crystal  space group  method  result
SrGe2O5  Cmce  DFT (r2SCAN)  band gap pressure coefficient 46.3 meV/GPa; theoretical change in band gap per unit volumetric strain -5.43 eV; theoretical aV (lowest direct gap) -5.43 eV; modulus of hydrostatic compression 117 GPa
PBr₅  Pbcm  r²SCAN+rVV10  band gap pressure coefficient 78.6 meV/GPa; theoretical change in band gap per unit volumetric strain -0.79 eV; modulus of hydrostatic compression 10.1 GPa
K₂Mn₃(HPO₃)₄  R-3m  r²SCAN+U  band gap pressure coefficient -55.0 meV/GPa; theoretical change in band gap per unit volumetric strain 3.57 eV; theoretical aV (lowest direct gap) 3.57 eV; logarithmic derivative of the magnetic moment with respect to volume 0.05; modulus of hydrostatic compression 64.9 GPa
BaGeF₆  R-3m  DFT (r2SCAN)  band gap pressure coefficient 59.2 meV/GPa; theoretical change in band gap per unit volumetric strain -3.53 eV; theoretical aV (lowest direct gap) -3.53 eV; modulus of hydrostatic compression 59.7 GPa